## bixbyite In2O3 (Ia-3), Au on In's site, on the In site with 6 O neighbours at a mean 2.18 Å, net spin 1 μB at charge +1 and 0 μB at charge 0, in a metastable form at charge 0
HSE06 + one-dimensional multiphonon theory results
remark: one charge is never the lowest (negative U); the host also self-traps holes; such values missed their lab check badly, and real capture can be far faster
direct nonradiative multiphonon hole capture cross section at T = 300 K, initial charge state 0: 2.8e-16 cm²
direct nonradiative multiphonon hole capture cross section at T = 150 K, initial charge state 0: 1.9e-16 cm²
direct nonradiative multiphonon hole capture cross section at T = 450 K, initial charge state 0: 3.7e-16 cm²
direct multiphonon hole capture coefficient at 300 K for the defect in charge state 0: 1.4e-09 cm³/s
apparent activation energy E_σ for hole capture at charge 0, from the cross-section near 300 K: 0.02 eV

## h-boron nitride (P63/mmc, No. 194), oxygen atom occupying a nitrogen lattice site (O_N), net spin 0 μB at charge +1 and 1 μB at charge 0
HISS + one-dimensional multiphonon theory with HSE06 coupling results
remark: the carrier changes its orbital on the way; from an extrapolated curve; near or past the s-wave limit, so it only shows fast capture; such values missed their lab check badly, and real capture can be far faster
electron capture cross-section σ_n at 300 K via direct multiphonon emission, defect charge q = +1 before capture: 7.8e-13 cm²

## ordered Hf0.5Zr0.5O2 (Pc, No. 7), hydrogen–tungsten complex (H_i–W_Hf), net spin 2 μB at charge -1 and 1 μB at charge -2, in a metastable form at charge -1
DD-r2SCAN + one-dimensional multiphonon theory with HSE06 coupling results
remark: from an extrapolated curve; such values missed their lab check badly, and real capture can be far faster
electron capture cross-section σ_n at 300 K via direct multiphonon emission, defect charge q = -1 before capture: 3.2e-16 cm²

## monoclinic ZrO2 (P21/c), Sb on Zr's site, net spin 0 μB at charge +1 and 1 μB at charge 0
r2SCAN + one-dimensional multiphonon theory with HSE06 coupling results
remark: one charge is never the lowest (negative U); from an extrapolated curve; near or past the s-wave limit, so it only shows fast capture; such values missed their lab check badly, and real capture can be far faster
electron capture cross-section σ_n at 300 K via direct multiphonon emission, defect charge q = +1 before capture: 2.8e-13 cm²

## rutile germanium dioxide, osmium atom occupying a germanium lattice site (Os_Ge), net spin 2 μB at charge 0 and 1 μB at charge -1
HISS + one-dimensional multiphonon theory with HSE06 coupling results
remark: other routes probably dominate; such values missed their lab check badly, and real capture can be far faster
electron capture cross-section σ_n at 300 K via direct multiphonon emission, defect charge q = 0 before capture: 5.1e-22 cm²

## wurtzite GaN (P63mc), Ge on Ga's site next to Mn on Ga's site, net spin 3 μB at charge +2 and 4 μB at charge +1
HISS + one-dimensional multiphonon theory with HSE06 coupling results
remark: the pair isn't bound at some charges; such values missed their lab check badly, and real capture can be far faster
direct nonradiative multiphonon hole capture cross section at T = 300 K, initial charge state +1: 8.7e-17 cm²

## alpha-alumina (R-3c, No. 167), vacancy–germanium complex (V_O–Ge_Al), net spin 1 μB at charge 0 and 0 μB at charge -1
r2SCAN + one-dimensional multiphonon theory with HSE06 coupling results
remark: depends on where the coupling is taken; such values missed their lab check badly, and real capture can be far faster
electron capture cross-section σ_n at 300 K via direct multiphonon emission, defect charge q = 0 before capture: 1.5e-15 cm²

## 4H-silicon carbide, vacancy–fluorine complex (V_C–F_C), on the quasi-cubic site of C and the quasi-cubic site of C, net spin 0 μB at charge +3 and 1 μB at charge +2, in a metastable form at charge +3
r2SCAN + one-dimensional multiphonon theory with HSE06 coupling results
remark: from an extrapolated curve; other routes probably dominate; such values missed their lab check badly, and real capture can be far faster
electron capture cross-section σ_n at 300 K via direct multiphonon emission, defect charge q = +3 before capture: 1e-21 cm²